Calculated properties

compound	case	functional	remark	mean ICOHP in the unmodified structure for the back bonds to Ru that remain intact when surface Al binds 3 added Cl and is lifted [eV]	⟨ICOHP⟩ of intact Al–Ru back bonds after modification (lifted surface Al carrying 3 added Cl) [eV]
initially bare RuAl(110), after adsorbing 12.0 Cl per nm²	1.00 nm² cell	r2SCAN+rVV10	a rebuilt layer, which a real surface needn't reach; from a provisional projection; r2SCAN+rVV10's magnetism here may be an artefact	-2.08	-1.67